Simulation summary

Formula & System & Method & Remark & Result \\
\hline
clean (100) surface of silicon with p(2×2) ordering of buckled dimers & surface Si atom (bonded to 3 Si, and to Al of the adsorbate; 0.4 Å below the adsorbate-free surface's top heavy atom) beside intact adsorbed AlCl3, areal coverage of 0.85 per square nanometer & PBEsol ΔSCF on r2SCAN+rVV10 geometries & its lab check passed, but had no case like this & E_B(Si 2p3/2) (adsorbate-free surface E_vac = 0, calibrated to one experimental line) 104.26 eV; ΔBE(Si 2p3/2) vs. the substrate peak -0.08 eV \\
bare TiSi2 (001) substrate (C54 phase) & surface Si atom (bonded to Si and 4 Ti, and to Hf of the adsorbate; 0.2 Å below the adsorbate-free surface's top heavy atom; one of 2 alike) beside intact adsorbed HfCl4, areal coverage of 0.64 per square nanometer & PBEsol ΔSCF on r2SCAN+rVV10 geometries & its lab check passed, but had no case like this; the thin slab distorts; the surface is metastable, as it has a lower form; partly dissociated, with a bond stretched by over 18% & Fermi-referenced Si 2p3/2 XPS binding energy calibrated to a single measured peak 99.02 eV; ΔBE(Si 2p3/2) vs. the substrate peak -0.14 eV \\
amorphous SiO2 with 4.1 Si-CH3 per nm² & surface Si atom (bonded to 3 O, and to O of the adsorbate; 2.0 Å below the adsorbate-free surface's top heavy atom) beside reacted 2,2,6,6-tetramethyl-3,5-heptanedione (enol) (turned into C12H23O2 (with CH3 from the slab, on Si)), coverage 0.34 per nm² & PBEsol ΔSCF on r2SCAN+rVV10 geometries & its lab check passed, but had no case like this; one small patch, and a learned potential made the glass; other products may be lower & E_B(Si 2p3/2) (adsorbate-free surface E_vac = 0, calibrated to one experimental line) 107.74 eV; ΔBE(Si 2p3/2) vs. the substrate peak -0.10 eV \\
bare Mo(110) slab & Si atom (in SiH; bonded to H, and to 4 Mo of the surface) of the adsorbed product of the step SiH2* → SiH* + H* (earlier: SiH4 dissociates at its bond to H, then the fragment gives H to the face), areal coverage of 0.89 per square nanometer & r2SCAN ΔSCF on r2SCAN+rVV10 geometries & its lab check passed, but had no case like this; the product may have lower forms & Fermi-referenced Si 2p3/2 XPS binding energy calibrated to a single measured peak 98.56 eV \\
amorphous Al2O3 with 7.2 OH groups/nm² & Si atom (bonded to H and 3 N) of intact adsorbed SiH(NMe2)3, areal coverage of 0.90 per square nanometer & HSE06 ΔSCF on r2SCAN+rVV10 geometries & its lab check passed, but had no case like this; one small patch, and a learned potential made the glass; the surface is metastable, as it has a lower form & E_B(Si 2p3/2) (adsorbate-free surface E_vac = 0, calibrated to one experimental line) 107.13 eV \\
bare Cu(111) & Si atom (bonded to 3 H, and to 3 Cu of the surface) of intact adsorbed SiH3, coverage 1.14 per nm² & RPBE ΔSCF on r2SCAN+rVV10 geometries & its lab check passed, but had no case like this & Fermi-referenced Si 2p3/2 XPS binding energy calibrated to a single measured peak 99.64 eV \\
Si0.5Ge0.5(100)(2×1) surface with one hydrogen atom bonded to each end of every dimer & surface Si atom (bonded to H and 2 Ge, and to O of the adsorbate; 0.3 Å above the adsorbate-free surface's top heavy atom) beside adsorbed atomic O, areal coverage of 0.82 per square nanometer & PBEsol ΔSCF on r2SCAN+rVV10 geometries & one random arrangement of the alloy; a bond of the surface opens & E_B(Si 2p3/2) (adsorbate-free surface E_vac = 0, calibrated to one experimental line) 105.04 eV; ΔBE(Si 2p3/2) vs. the substrate peak 0.95 eV \\
gaseous trisilane (Si3H8) & Si atom (bonded to 3 H and Si; one of 2 alike), free molecule & RPBE ΔSCF on r2SCAN+rVV10 geometries & - & Si 2p3/2 photoelectron peak position on a vacuum-referenced binding-energy scale calibrated with one experimental line 106.43 eV; Si 2p3/2 core-level shift with respect to Si bound to 4 H atoms in gaseous SiH4 -0.67 eV \\